Simulation summary

Formula & Symmetry & System & Method & Remark & Result \\
\hline
monoclinic HfO2 & P21/c & interstitial Ru, charge +1, spin 1/2, about Ci symmetry, nucleus: O with 1 Ru at 2.06 Å and 3 Hf at 2.10 to 2.20 Å, 2.06 Å from the atom with the most spin, mean of 2 alike & PBEsol on HSE06 geometries & - & isotropic ¹⁷O hyperfine coupling a -1.84 MHz; axial ¹⁷O hyperfine coupling b (A∥ = a + 2b) -3.01 MHz; quadrupole coupling eQVzz/h of ¹⁷O -3.38 MHz; net spin on the atom (in its Voronoi cell) 0.017 electrons \\
α-quartz SiO2 & - & antimony at the silicon position, charge 0, spin 1/2, about C1 symmetry, nucleus: O with 2 Si at 1.62 to 1.63 Å, 3.32 Å from the atom with the most spin & r2SCAN on HSE06 geometries & in a test radical the isotropic part was over 25% off the all-electron value & isotropic ¹⁷O hyperfine coupling a -13.1 MHz; axial ¹⁷O hyperfine coupling b (A∥ = a + 2b) -1.75 MHz \\
α-Al2O3 & R-3c & Sb on Al's site, charge -3, spin 1/2, about C1 symmetry, nucleus: O with 3 Al at 1.77 to 1.92 Å and 1 Sb at 2.12 Å, 2.12 Å from the atom with the most spin & hybrid DFT (HSE06) & this charge is never the stable one & isotropic ¹⁷O hyperfine coupling a -22.5 MHz; axial ¹⁷O hyperfine coupling b (A∥ = a + 2b) -6.72 MHz; quadrupole coupling eQVzz/h of ¹⁷O -2.16 MHz; field-gradient asymmetry η 0.39; net spin on the atom (in its Voronoi cell) 0.050 electrons; net s spin on the atom (in its PAW sphere) 0.003 electrons \\
monoclinic ZnGaInO4 & P2/m & zinc vacancy, Ga and Zn ordered in rows, charge -1, spin 1/2, about Cs symmetry, nucleus: O with 1 Zn at 2.02 Å and 3 In at 2.15 to 2.19 Å, 2.71 Å from the atom with the most spin & PBEsol on HSE06 geometries & this charge is never the stable one & isotropic ¹⁷O hyperfine coupling a 1.19 MHz; axial ¹⁷O hyperfine coupling b (A∥ = a + 2b) -10.2 MHz; net spin on the atom (in its Voronoi cell) 0.060 electrons \\